According to optB88-vdW//rev-vdW-DF2, the reaction Ir(Cp)* → Ir(cyclo[CCHCHCHCH])* + H* on Ir(100) (remark: this method puts whole depositions too far uphill; an adsorbate's ring lies on the surface, and has nearly left its metal) has a ΔE of reaction with adsorbates at infinite separation of 0.31 eV.
According to r2SCAN+rVV10//rev-vdW-DF2, the reaction HI* → H* + I* on Ru(0001) precovered with 1.9 (MeCp) per nm² (slab area 1.59 × 10⁻¹⁴ cm² per cell) (remark: not checked against measurements) has a ΔE of reaction with adsorbates at infinite separation of -2.66 eV.
At the rev-vdW-DF2 level, SiH3Cl* → SiH3* + Cl* on the Si-terminated tetragonal MoSi2(112) surface with 1.8 C6H6/nm² preadsorbed (slab area 1.65 × 10⁻¹⁴ cm² per cell) (remark: not checked against measurements; an adsorbed state may be short-lived) shows a ΔE of reaction with adsorbates at infinite separation of -0.83 eV.
According to optB88-vdW//rev-vdW-DF2, the reaction Al(N(CH3)2)(iPr-amd)* → Al(N(CH3)2)* + iPr-amd* on Al-terminated Ni2Al3(10-11) (iPr-amd: N,N'-diisopropylacetamidinate) (remark: this method puts whole depositions too far uphill) has a ΔE of reaction with adsorbates at infinite separation of -0.10 eV.
At the RPBE//r2SCAN+rVV10 level, the etch step *RhF3 + *F → RhF4(g) (the Rh is an adatom, and takes F from the terrace) on Rh(111) with a terrace F density of 1.0 per nm² (periodic surface cell, 0.99 nm² in area) (remark: not checked against measurements; its electronic state is in doubt; r2SCAN+rVV10's magnetism here may be an artefact; the initial surface has a lower form; the open-shell product is less sure) shows a ΔE to the separated products of 2.25 eV.
At the r2SCAN+rVV10 level, the reaction Zr-O + NH3 → Zr-NH2 + H-O of one molecule with one Zr-O bond in amorphous ZrSiO4 (at one 2.24 Å bond picked as typical, with the attacked Zr bonded to 6 O, and the leaving O to 1 Si and 2 Zr at angles of 106° and 129° to the bond) (remark: this method missed its lab check on reaction energies; a learned potential made the glass; other bonds change too; the search is unsure in glasses with a metal; the attacked bond doesn't fully break) shows a ΔE_rxn (vs. free molecule + empty glass, negative = favourable) of 1.13 eV.
According to optB88-vdW//rev-vdW-DF2, SiHOCH(CH3)2(ads) → SiOCH(CH3)2(ads) + H(ads) on Ti5Si3(0001) with mixed Si/Ti termination (remark: not checked against measurements; the program warned about an electronic state) has a ΔE of reaction with adsorbates at infinite separation of -0.56 eV.
At the RPBE//rev-vdW-DF2 level, the reaction Hf(N(CH3)2)3(NH2)(Cp)* + H* → Hf(N(CH3)2)2(NH2)(Cp)* + HN(CH3)2* on Hf/N-terminated HfN(100) (remark: this method puts whole depositions too far uphill) shows a ΔE of reaction with adsorbates at infinite separation of -0.46 eV.
At the rev-vdW-DF2 level, the reaction Hf(CH3O)(MeCp)2(CH3)* → Hf(CH3O)(MeCp)2* + CH3* on Si-terminated HfSi(210) (axes b < c < a) (remark: this method puts whole depositions too far uphill) shows a ΔE of reaction with adsorbates at infinite separation of -0.28 eV.
According to RPBE//rev-vdW-DF2, HCOOH* → HCO* + OH* on PF3/Mo(110) (PF3 precoverage = 3.6 nm⁻²) (slab area 1.12 × 10⁻¹⁴ cm² per cell) (remark: not checked against measurements) has a ΔE of reaction with adsorbates at infinite separation of -1.70 eV.
According to HSE06-D3(BJ)//r2SCAN+rVV10 with a CCSD(T) cluster correction, the reaction O-H* + O-Ga(OH)2* → (O)2Ga(OH)* + H2O (condensation; following O-H* + GaMe3 → O-GaMe2* + CH4 and then O-GaMe2* + H2O → O-GaMe(OH)* + CH4 and then O-GaMe(OH)* + H2O → O-Ga(OH)2* + CH4; the grafted Ga is bonded to one O and one OH of the surface) on amorphous SiO2 with 4.1 OH per nm² (1.45 nm² cell) (remark: not checked against measurements; one patch of a glass that a learned potential made) has an energy of the separated products relative to the initial state of 0.69 eV, an E_adsorbed products − E_reactants, before desorption of -0.36 eV and a volatile by-product desorption energy of 1.05 eV.
According to RPBE//r2SCAN+rVV10, the etch step (*N)2(*NH)SiF + HF(g) + NH3(g) → (*N)2SiF2···*NH2 + NH3(g) (HF adding across the Si-N back bond (to *NH), with NH3 as the proton's relay) on amorphous Si3N4 terminated with 4.3 F atoms and 4.3 NH groups per nm² (reacting Si (pre-reaction bonds Si–F 1.59, Si–N 1.69/1.80/1.84 Å), 1.16 nm² slab cell) (remark: not checked against measurements; its edge-sharing tetrahedra may be unusually reactive; one patch of a glass that a learned potential made; one site of one small amorphous model; other bonds change too; the surface is metastable, as it has a lower form) has a ΣE(isolated products) − ΣE(isolated reactants) of -2.61 eV, a reaction energy from separated reactants to adsorbed products of -2.87 eV and a desorption energy E_des of the volatile product of 0.25 eV.
At the PBE0-D3(BJ) on r2SCAN+rVV10 geometries level, the reaction Hf-O + CH3OH → Hf-OCH3 + H-O of one molecule with one Hf-O bond in HfSiO4 in non-crystalline form (for one representative 2.02 Å Hf–O bond, attacked Hf coordinated by 6 O, leaving O by 3 Hf, at 113° and 147° to the breaking bond) (remark: the same calculation in r2SCAN+rVV10 missed its lab check on reaction energies; a learned potential made the glass; other bonds change too; the search is unsure in glasses with a metal; the attacked bond doesn't fully break) shows a ΔE_rxn (vs. free molecule + empty glass, negative = favourable) of 0.52 eV.
According to r2SCAN+rVV10, the reaction SiH2Cl* → SiH2* + Cl* (decomposition of an adsorbed fragment; the group's Cl moves to a surface Si atom that is three or more bonds from its site, and its Si atom bonds to a surface Si atom that is two bonds from its site) at the two atoms of one dimer (Si-SiH2Cl and Si-Cl) on otherwise clean Si(001)-2×1 with one Ge atom substituted at the nearest equivalent top-layer site that is not bonded to the site (slab model with a 2.36 nm² lateral cell) (remark: not checked against measurements; a state with two lone dangling bonds may have a lower, spin-polarized form; the reference surface relaxed to a lower form) has a net energy change on reaction, ΔE of -0.60 eV.
At the r2SCAN on r2SCAN+rVV10 geometries level, the reaction Si-O + HBr → Si-Br + H-O of one molecule with one Si-O bond in Hf2Si2O5N2 in non-crystalline form (site selected as typical, Si–O distance 1.67 Å, first shell of 2 O and 2 N for the attacked Si and 2 Si for the leaving O, Si–O–Si = 129°) (remark: the same calculation in r2SCAN+rVV10 missed its lab check on reaction energies; a learned potential made the glass; other bonds change too; the search is unsure in glasses with a metal) shows a ΔE_rxn (vs. free molecule + empty glass, negative = favourable) of 1.71 eV.
According to RPBE//rev-vdW-DF2, the reaction MoOI* → MoI* + O* on Si-terminated Mo5Si3(110) (remark: this method puts whole depositions too far uphill) has a ΔE of reaction with adsorbates at infinite separation of -0.10 eV.
According to rev-vdW-DF2, decomposition of SiH3Cl* to SiH3* + Cl* on Ni/Si-terminated NiSi(111) preloaded with 1.9 (Cp)/nm² (slab area 1.54 × 10⁻¹⁴ cm² per cell) (remark: not checked against measurements; an adsorbed state may be short-lived) has a ΔE of reaction with adsorbates at infinite separation of -1.32 eV.
At the r2SCAN+rVV10 level, the reaction C2H5* + H* → C2H6(g) (recombinative desorption) at two top atoms that face each other across a trough (Al-C2H5 and Sb-H) on otherwise clean AlSb(110) surface (slab model with a 1.61 nm² lateral cell) (remark: not checked against measurements) shows an E_rxn to fully separated products of -0.53 eV, an E_rxn, adsorbed final state, no desorption of -0.79 eV and an energy of desorption of the gaseous product of 0.26 eV.
At the rev-vdW-DF2//r2SCAN+rVV10 level, the reaction CCTBA → CO* + C11H10Co2O5* (dissociative adsorption) on bare monoclinic HfO2(-111) (1.31 nm² cell) (remark: not checked against measurements) shows an energy of the product relative to the separated reactants of 0.32 eV and an E_rxn at the most stable site found (product vs. separated reactants) of -0.72 eV.
According to r2SCAN+rVV10//rev-vdW-DF2, the reaction Si(CH3)(CHCH2)* → SiCH3* + CH2CH* on Al/Cu-terminated θ-CuAl2(101) (remark: not checked against measurements; the surface itself rearranges) has a ΔE of reaction with adsorbates at infinite separation of -0.11 eV.
At the r2SCAN+rVV10//rev-vdW-DF2 level, the formation of CH2CHCH* and H* from CH2CHCH2* on the Al/Rh-terminated RhAl(110) slab with AlCl preadsorbed at a surface density of 5.9 nm⁻² (slab area 1.01 × 10⁻¹⁴ cm² per cell) (remark: not checked against measurements; an adsorbed state may be short-lived) shows a ΔE of reaction with adsorbates at infinite separation of 0.85 eV.
At the r2SCAN+rVV10//rev-vdW-DF2 level, the reaction CuCl* + Al* → AlCl* + Cu* on Al/Cu-terminated η2-CuAl(001) (axes b < c < a) (remark: this method puts whole depositions too far uphill) shows a ΔE of reaction with adsorbates at infinite separation of 0.48 eV.
At the r2SCAN+rVV10 level, the etch step *PtF5 + *F → PtF6(g) (the Pt is an adatom, and takes F from the terrace) on Pt(111) with a terrace F density of 3.7 per nm² (periodic surface cell, 1.07 nm² in area) (remark: not checked against measurements; its electronic state is in doubt; the open-shell product is less sure) shows a ΔE to the separated products of 3.74 eV and an E_des of the product from its lowest-energy adsorbed state found of 3.58 eV.
According to ωB97M-V//r2SCAN+rVV10, the ligand transfer F* + SiF2Cl2 → Cl* + SiF3Cl, which hands Cl to a top La atom (originally bonded to 9 F) on LaF3(0001) (1.33 nm² cell) (remark: not checked against measurements; other bonds change too) has a ΔE_rxn from the most strongly bound state found to the separated products of 0.86 eV.